DFT results

At the PBEsol level, neutral Al on the In site (site 2 of 3) in In3AlN4 (#6) (relative to the pure elements, supercell of 32 atoms) shows a formation energy of -3.0 eV.